| Formula | Space group | Case | Theory | Remark | Result |
|---|---|---|---|---|---|
| HfO2 | Pca2_1 | substitutional zirconium on the hafnium site paired with substitutional tantalum on the hafnium site, charge -1, spin 1, about C1 symmetry, nucleus: O with 2 Hf at 2.03 to 2.10 Å and 1 Zr at 2.16 Å, 3.56 Å from the atom with the most spin | r²SCAN on HSE06 geometries | the electron may be partly the host's own; in a test radical the isotropic part was over 25% off the all-electron value | ¹⁷O hyperfine coupling (Axx + Ayy + Azz)/3 -6.38 MHz; anisotropic part b of the ¹⁷O hyperfine interaction (A∥ = a_iso + 2b) -1.40 MHz |
| alpha-Al2O3 | - | hydrogen in an interstitial position paired with substitutional calcium on the aluminum site, charge +2, spin 1, about C1 symmetry, nucleus: O with 3 Al at 1.87 to 1.97 Å, 1 O at 2.14 Å and 1 Ca at 2.16 Å, 5.79 Å from the atom with the most spin | DD-PBE0 on HSE06 geometries | - | ¹⁷O hyperfine coupling (Axx + Ayy + Azz)/3 -36.1 MHz; anisotropic part b of the ¹⁷O hyperfine interaction (A∥ = a_iso + 2b) -38.7 MHz; e²qQ/h for ¹⁷O -7.51 MHz; local spin population from Voronoi analysis 0.464 electrons |